DFT results

r2SCAN with HSE06 band edges gives interstitial Co in rhombohedral BaTiO3 (R3m) (in the growth that favours it most, with chemical potentials relative to the elements of 0 eV for Co) (remark: a lower state may be missing; not checked against measurements) an energy of defect formation with the Fermi level at the gap centre of 2.00 eV.
rev-vdW-DF2 with HSE06 band edges predicts that a Pd dopant on an Al site in ordered In0.5Al0.5P (P-4m2, no. 115) (Δμ_i = 0 for all elements, relative to the elemental phases) (remark: not checked against measurements) has an energy of defect formation with the Fermi level at the gap centre of 2.08 eV and an energetically most favorable charge state, Fermi level halfway between VBM and CBM of -1 e.